Crystal, Symmetry, Theory, Largest spin moment within a sphere [μB]
Y2Co4InGe3, P-4m2, DFT-r2SCAN, 1.39
ReTe2Cl12, "P-1, #2", r²SCAN+rVV10, 1.75